Simulation summary

| formula | case | theory | lattice constant a [Å] | mean distance from the doped site to its 6 nearest neighbours [Å] | change in volume per atom [%] |
|---|---|---|---|---|---|
| B1 cadmium(II) sulfide | gadolinium at the cadmium position, 1 out of 16 | DFT-PBEsol | 5.424 | 2.742 | 1.482 |